Computed values

Mn₂PI (P-3m1, no. 164) / HSE06 / HSE06 band gap: 1.33 eV
Mn₄NBr₅ (P-3m1, no. 164) / HSE06 / HSE06 band gap: 0.58 eV
Fe₃Ni₃O₈ (Imm2, no. 44) / HSE06 / HSE06 band gap: 1.70 eV
EuCN₂ (Pnnm, no. 58) / HSE06 / HSE06 band gap: 2.52 eV
Cu₄LaBaO₈ (Immm, no. 71) / HSE06 / HSE06 band gap: 0.00 eV
FeMgLiF₆ (Pc, no. 7) / HSE06 / HSE06 band gap: 5.20 eV
CoCuF₆ (C2/m, no. 12) / HSE06 / HSE06 band gap: 3.27 eV
spinel TiCo₂O₄ (Fd-3m, no. 227) / HSE06 / HSE06 band gap: 3.29 eV
CrGeO₄ (I4₁/a, no. 88) / HSE06 / HSE06 band gap: 1.51 eV
CrPdKF₆ (R-3m, no. 166) / HSE06 / HSE06 band gap: 4.12 eV
ThCuRbS₃ (Cmcm, no. 63) / HSE06 / HSE06 band gap: 3.02 eV
Mn₄ZnS₅ (R3m, no. 160) / HSE06 / HSE06 band gap: 3.30 eV
FeCs₄S₂I₂ (Immm, no. 71) / HSE06 / HSE06 band gap: 3.35 eV
EuMgC₂O₆ (R32, no. 155) / HSE06 / HSE06 band gap: 3.38 eV
MnSr₄O₆ (I4/mmm, no. 139) / HSE06 / HSE06 band gap: 2.48 eV
FeCoSr₂O₆ (P4/mmm, no. 123) / HSE06 / HSE06 band gap: 0.00 eV
RuLi₃O₄ (P2/c, no. 13) / HSE06 / HSE06 band gap: 2.82 eV
NiO₃H₃ (R3, no. 146) / HSE06 / HSE06 band gap: 2.15 eV
CoCs₂O₃ (C2/m, no. 12) / HSE06 / HSE06 band gap: 2.96 eV
NiF₃ (P312, no. 149) / HSE06 / HSE06 band gap: 2.62 eV
Re₂FeO₈ (P-3m1, no. 164) / HSE06 / HSE06 band gap: 1.47 eV
MnOF (P41212) / HSE06 / HSE06 band gap: 2.12 eV
NiCsO₂ (C2/c, no. 15) / HSE06 / HSE06 band gap: 2.95 eV
Co₃K₅O₈ (I-4, no. 82) / HSE06 / HSE06 band gap: 2.89 eV